Simulation summary

Crystal & Symmetry & System & Functional & Remark & Result \\
\hline
4H-SiC & P63mc & Al on Si's site next to B on C's site, 4H polytype, charge +1, spin 1/2, on the hexagonal site of Si and the quasi-cubic site of C, about Cs symmetry, nucleus: Si with 3 C at 1.87 to 1.90 Å and 1 B at 1.93 Å, 1.93 Å from the atom with the most spin & DD-PBE0 on HSE06 geometries & this charge is never the stable one; probably depends on the cell's size & N↑ − N↓ in the atom's Voronoi cell 0.001 electrons \\
monoclinic hafnium oxide & P2₁/c & complex formed by an Y atom occupying a Hf lattice site and a W atom occupying a Hf lattice site, charge -1, spin 1, about C1 symmetry, nucleus: W with 7 O at 1.99 to 2.19 Å, part of the defect and with the most spin & r²SCAN on HSE06 geometries & - & N↑ − N↓ in the atom's Voronoi cell 1.458 electrons \\
hafnon (hafnium silicate) & - & complex formed by a vacant Hf site and a Si antisite on the Hf site, charge -1, spin 1/2, about C1 symmetry, nucleus: Si with 4 O at 1.62 to 1.63 Å, 3.49 Å from the atom with the most spin & r²SCAN on HSE06 geometries & - & N↑ − N↓ in the atom's Voronoi cell 0.000 electrons \\
α-alumina & R3̄c & complex formed by a La atom occupying an Al lattice site and a Ga atom occupying an Al lattice site, charge +2, spin 1, about C1 symmetry, nucleus: La with 10 O at 2.14 to 3.01 Å, part of the defect, 4.19 Å from the atom with the most spin & r²SCAN on HSE06 geometries & - & N↑ − N↓ in the atom's Voronoi cell 0.051 electrons \\
silicon & - & complex formed by Cr in an interstitial position and a Zn substitutional, charge -1, spin 5/2, about C3v symmetry, nucleus: Si with 4 Si at 2.36 to 2.41 Å and 1 Cr at 2.77 Å, 2.77 Å from the atom with the most spin, mean of 3 alike & PBEsol on HSE06 geometries & - & N↑ − N↓ in the atom's Voronoi cell 0.065 electrons \\
rutile titanium dioxide & P4₂/mnm & Pt atom occupying a Ti lattice site, charge -1, spin 1/2, about D2h symmetry, nucleus: Pt with 6 O at 2.02 to 2.08 Å, part of the defect and with the most spin & hybrid DFT (HSE06) & - & N↑ − N↓ in the atom's Voronoi cell 0.457 electrons; s-orbital spin population in the atom's PAW sphere 0.005 electrons; l = 1 component of the spin population in the atom's PAW sphere 0.001 electrons; atomic d spin population ρ_d (PAW sphere) 0.462 electrons \\
zinc oxide & - & complex formed by a N atom occupying an O lattice site and a Cu atom occupying a Zn lattice site, charge +3, spin 1/2, about Cs symmetry, nucleus: Cu with 2 O at 1.81 Å and 1 N at 1.88 Å, part of the defect, 1.88 Å from the atom with the most spin & DD-PBE0 on HSE06 geometries & may be spin-contaminated & N↑ − N↓ in the atom's Voronoi cell -0.448 electrons \\
hexagonal lanthanum oxide & P3̄m1 & complex formed by a vacant La site and a N atom occupying an O lattice site, charge -3, spin 1/2, on the O site with 6 La at a mean 2.73 Å, about C1 symmetry, nucleus: La with 6 O at 2.28 to 2.84 Å and 1 N at 2.73 Å, 2.73 Å from the atom with the most spin, mean of 2 alike & DD-PBE0 on HSE06 geometries & - & N↑ − N↓ in the atom's Voronoi cell -0.002 electrons \\